First-principles data

Calculations on P21/m Nb2Se3(10-1) on P-3m1 La2O3(0001) with r2SCAN+rVV10 yield a shortest distance across of 1.88 Å and an interface dipole of 1.13 eV.